Computed values

1. YSeI (Pmmn, No. 59): rVV10 calculated minimum direct band gap 2.053 eV
2. Ba2GeI6 (R-3m): HSE06+D3(BJ) calculated minimum direct band gap 2.475 eV, harmonic average of the effective mass of holes over crystal directions 1.115 m_0, Voigt–Reuss–Hill shear modulus 6.95 GPa, modulus of elasticity (Hill average) 17.95 GPa, C11 25.11 GPa, C12 7.90 GPa